reaction Rh(acac)(CO)₂* → Rh(CH₃C(O)CHC(CH₂)O)(CO)₂* + H* on Rh(111) precovered with 11.4 Al per nm², 1.57 nm² cell, acac: acetylacetonate by rev-vdW-DF2 (remark: the layer has a lower arrangement that the search missed; the surface itself rearranges; the search may have missed a lower arrangement of the layer; further bonds break past the saddle) → carbon-hydrogen distance in the activated complex (bond being broken) 1.64 angstrom, magnitude of the imaginary vibrational wavenumber at the saddle point, slab kept rigid 737 1/cm, net Bader charge on the adsorbate in the activated complex -3.64 e, zero-point energy correction to the forward activation energy -0.16 eV